Crystal, Case, Method, Remark, Shortest Zn–O bond [Å], Zn-O bond length (max) [Å]
bare amorphous InGaZnO4, "surface Zn atom (bonded to 4 O; 1.4 Å below the adsorbate-free surface's top heavy atom) beside reacted SiH2I2 (split into H2ISi (on O) and I (on Zn)), coverage 0.86 per nm²", r2SCAN+rVV10, "one small patch, and a learned potential made the glass; other products may be lower", 1.87, 2.24